formula & system & functional & remark & result \\
\hline
Si–O bond cleavage in Si(OSiH$_{3}$)$_{3}$-OSiH$_{3}$ (SiO$_{2}$ cluster model) by OH⁻ and N(CH$_{3}$)$_{4}$⁺ in aqueous solution & 3 additional explicit water molecules, 1 M preassociated etchant, associative pathway & PBE0-D3(BJ)/SMD//B3LYP-D4 & this method missed its lab check; the change with temperature is unreliable & log10 of the per-bond transition state theory rate in s⁻¹ at 80 °C with 1 M preformed etchant complex 2.6 \\
Ga–O bond cleavage in GaCl$_{2}$(H$_{2}$O)-OGa(OH)$_{2}$(H$_{2}$O) (a cluster model of Ga$_{2}$O$_{3}$) by HCl in aqueous solution & 3 extra explicit H2O, [preassociated etchant] = 1 M, via initial coordination of the entering group to the metal & ωB97M-V/C-PCM//B3LYP-D4 & this method missed its lab check; the change with temperature is unreliable; the metal has fewer neighbors than in many solids, so may react far more easily than its film; the metal may hold too few waters; ωB97M-V's barriers on metals are below measured ones; forms with a further bridge, which can be much lower, were left out & log10 of the per-bond transition state theory rate in s⁻¹ at 80 °C with 1 M preformed etchant complex 7.3 \\
aqueous cleavage of the Si-O bond of Si(OH)-O at a corner of the cube Si8O12, whose other corners bear H (a cluster model of SiO2) by F⁻ & plus 3 explicit H2O, etchant conc. 1 M, proceeding associatively & LC-ωPBE-D3(BJ)/SMD//B3LYP-D4 & this method missed its lab check; the change with temperature is unreliable & log₁₀(k$_{TST}$/s⁻¹) per bond (80 °C, [etchant] = 1 M) 0.2 \\
Si–O bond-breaking reaction of the HF$_{2}$⁻ anion with the titanium silicate cluster SiF$_{3}$-OTi(OH)$_{3}$ in water & plus 3 explicit H2O, etchant conc. 1 M, proceeding associatively & ωB97M-V/C-PCM//B3LYP-D4 & this method missed its lab check; the change with temperature is unreliable; the metal has fewer neighbors than in many solids, so may react far more easily than its film; the metal may hold too few waters; forms with a further bridge, which can be much lower, were left out & log₁₀(k$_{TST}$/s⁻¹) per bond (80 °C, [etchant] = 1 M) 2.1 \\
cleavage of the Si-C bond in SiF$_{3}$-C$_{6}$H$_{5}$ by aqueous HF$_{2}$⁻, a cluster model for as-deposited and plasma-treated low-k dielectrics & plus 3 explicit H2O, etchant conc. 1 M, proceeding associatively & LC-ωPBE-D3(BJ)/SMD//B3LYP-D4 & this method missed its lab check; the change with temperature is unreliable & log₁₀(k$_{TST}$/s⁻¹) per bond (80 °C, [etchant] = 1 M) -1.3 \\
the aqueous cleavage of the Si-O bond of Si(OSiH3)F2-OSiH3 (a cluster model of SiO2) by acid hydrolysis with H3O⁺ & 2 further explicit waters, etchant at 1 mol/L, associative path & LC-ωPBE-D3(BJ)/SMD//B3LYP-D4 & this method missed its lab check; the change with temperature is unreliable; a lower path may exist; probably too high, as the hydronium must stay beside the bond & log₁₀(k$_{TST}$/s⁻¹) per bond (80 °C, [etchant] = 1 M) -1.3; log₁₀(k$_{TST}$/s⁻¹) per bond (160 °C, [etchant] = 1 M) -0.3 \\
wet-etch reaction in which aqueous OH⁻ breaks the Ge-Ge bond of germanium modeled as a Ge(OH)F$_{2}$-GeH$_{3}$ cluster & plus 3 explicit H2O, etchant conc. 1 M, proceeding associatively & LC-ωPBE-D3(BJ)/SMD//B3LYP-D4 & this method missed its lab check; the change with temperature is unreliable; ωB97M-V's barriers for Ge and SiGe are far above those from measured etch rates & log₁₀(k$_{TST}$/s⁻¹) per bond (80 °C, [etchant] = 1 M) -7.7 \\
aqueous cleavage of the Si-H bond of SiH2(NH2)-H (a cluster model of hydrogen-rich nitride or polysilazane) by HF & plus 3 explicit H2O, etchant conc. 1 M, proceeding associatively & PBE0-D3(BJ)/SMD//B3LYP-D4 & this method missed its lab check; the change with temperature is unreliable; probably overstates the barrier, as another protonated group would leave first & log₁₀(k$_{TST}$/s⁻¹) per bond (80 °C, [etchant] = 1 M) -1.2 \\